With PBEsol on HSE06 geometries, we obtain for the Zn_In-Ge_In associate in c-In2O3 (charge +1, spin 1/2, on the In site with 6 O at a mean 2.18 Å and the In site with 6 O at a mean 2.19 Å, about C1 symmetry, nucleus: In with 6 O at 2.14 to 2.26 Å, 4.71 Å from the atom with the most spin) (remark: a lower, rearranged state exists; the isotropic part lacks core polarization) an isotropic part of the ¹¹⁵In hyperfine interaction of -82.4 MHz and an anisotropic ¹¹⁵In hyperfine interaction constant b (A∥ = a + 2b) of 3.05 MHz.